{"formula": "ZnLi7P", "sg": "P3m1", "xc": "r2SCAN", "volume [Å³ per atom]": 15}
{"formula": "AgKCsTeBr", "sg": "Cmc2_1", "xc": "r2SCAN+rVV10", "volume [Å³ per atom]": 37}
{"formula": "Pb2WO5", "sg": "C2/m", "xc": "r2SCAN", "volume [Å³ per atom]": 18}
{"formula": "Y2Ag2In", "sg": "P4/mbm", "xc": "r2SCAN", "volume [Å³ per atom]": 24}
{"formula": "Bi2Nb7K", "sg": "P4/nmm", "xc": "r2SCAN+rVV10", "volume [Å³ per atom]": 26}
{"formula": "Ti4Hf6Sc6C11", "sg": "R-3m", "xc": "r2SCAN", "volume [Å³ per atom]": 14}
{"formula": "yttrium metaborate", "sg": "C2/c", "xc": "r2SCAN+rVV10", "volume [Å³ per atom]": 9}
{"formula": "WMnAcKO6", "sg": "R3", "xc": "r2SCAN", "volume [Å³ per atom]": 13}
{"formula": "ordered Hf0.5Ti0.5C", "sg": "R-3m", "xc": "r2SCAN", "volume [Å³ per atom]": 11}
{"formula": "Nb3TiS6", "sg": "Pm", "xc": "r2SCAN+rVV10", "volume [Å³ per atom]": 18}
{"formula": "MnKO2", "sg": "Cmcm", "xc": "PBEsol", "volume [Å³ per atom]": 17}
{"formula": "Sn3PdCa24O32", "sg": "Amm2", "xc": "r2SCANh", "volume [Å³ per atom]": 14}
{"formula": "Ca2PdSnS6O24", "sg": "R3", "xc": "HSEsol", "volume [Å³ per atom]": 14}
{"formula": "LiBa24Sb6I29", "sg": "C2/m", "xc": "HSEsol", "volume [Å³ per atom]": 50}
{"formula": "Ca3Au2Se2", "sg": "P-3m1", "xc": "r2SCAN", "volume [Å³ per atom]": 26}
{"formula": "Al12K3O4N10", "sg": "I-4m2", "xc": "r2SCAN+rVV10", "volume [Å³ per atom]": 12}
{"formula": "SiB2O5", "sg": "P2_12_12_1", "xc": "r2SCAN", "volume [Å³ per atom]": 9}
{"formula": "K3C6O2N8H", "sg": "C2/c", "xc": "r2SCAN", "volume [Å³ per atom]": 13}
{"formula": "Ta6Ba7O21", "sg": "R-3m", "xc": "r2SCAN", "volume [Å³ per atom]": 14}
{"formula": "Mg2Zn", "sg": "Ibam", "xc": "r2SCAN", "volume [Å³ per atom]": 19}
{"formula": "Hf2Ta5Ge2C6", "sg": "P-3m1", "xc": "r2SCAN+rVV10", "volume [Å³ per atom]": 13}
{"formula": "DyNdCs2Se2S2", "sg": "Pm", "xc": "r2SCAN+rVV10", "volume [Å³ per atom]": 31}
{"formula": "Ni3InN", "sg": "Pm-3m", "xc": "r2SCAN+rVV10", "volume [Å³ per atom]": 11}
{"formula": "PuLuO4", "sg": "C2/m", "xc": "r2SCAN", "volume [Å³ per atom]": 12}
{"formula": "Ti8Sr7NaN16", "sg": "P4mm", "xc": "r2SCAN", "volume [Å³ per atom]": 14}
{"formula": "HfZr3Sn4O12", "sg": "Pc", "xc": "r2SCAN", "volume [Å³ per atom]": 14}
{"formula": "ordered W0.5Mo0.5O3", "sg": "P2_1/c", "xc": "r2SCAN+rVV10", "volume [Å³ per atom]": 13}
{"formula": "InCu5Gd", "sg": "R-3m", "xc": "r2SCAN", "volume [Å³ per atom]": 15}
{"formula": "RbKNaBiTe3", "sg": "P213", "xc": "r2SCAN+rVV10", "volume [Å³ per atom]": 38}
{"formula": "Sc2Nb3Si4", "sg": "P41212", "xc": "r2SCAN", "volume [Å³ per atom]": 17}
{"formula": "ordered Ba0.5Sr0.5O2", "sg": "C2/m", "xc": "r2SCAN", "volume [Å³ per atom]": 16}
{"formula": "Ti16GdNaGe14O48", "sg": "R3", "xc": "r2SCAN+U+rVV10", "volume [Å³ per atom]": 13}